Calculated properties

Calculations on the reaction GeH4(g) + Cl* → H* + GeH3Cl(g) (exchange with a surface group; the two bonds swap partners) at a surface Si atom on Cl-covered Si(001)-2×1, strained by +3.0% in its plane (2.51 nm² cell) with transition-state theory on r2SCAN+rVV10 (remark: not checked against measurements) yield a base-10 logarithm of the per-site rate (s⁻¹, per free site) of barrier crossing from the gas at 1 Torr and 400 °C of -7.9, a base-10 logarithm of the per-site rate (s⁻¹, per free site) of barrier crossing from the gas at 1 Torr and 600 °C of -5.3, a base-10 logarithm of the per-site rate (s⁻¹, per free site) of barrier crossing from the gas at 1 Torr and 800 °C of -3.6 and a base-10 logarithm of the per-site rate (s⁻¹, per free site) of barrier crossing from the gas at 1 Torr and 1000 °C of -2.4.
Calculations on the reaction O-SiH2(NEt2)* + N2O → O-SiH(NEt2)(OH)* + N2 (oxidant's insertion; following O-H* + SiH2(NEt2)2 → O-SiH2(NEt2)* + HNEt2; the grafted Si is bonded to one O of the surface) on α-cristobalite SiO₂(101) with 4.9 single Si-OH groups per nm² (in-plane supercell area 1.63 nm²) with transition-state theory on rev-vdW-DF2//r2SCAN+rVV10 (remark: not checked against measurements) yield a base-10 logarithm of the per-site rate (s⁻¹, per free site) of barrier crossing from the gas at 1 Torr and 100 °C of -19.6, a base-10 logarithm of the per-site rate (s⁻¹, per free site) of barrier crossing from the gas at 1 Torr and 200 °C of -14.9, a base-10 logarithm of the per-site rate (s⁻¹, per free site) of barrier crossing from the gas at 1 Torr and 300 °C of -11.8, a base-10 logarithm of the per-site rate (s⁻¹, per free site) of barrier crossing from the gas at 1 Torr and 400 °C of -9.5, a log10 k_ads→TS (k in s⁻¹) at 100 °C of -12.3 and a log10 k_ads→TS (k in s⁻¹) at 200 °C of -7.1.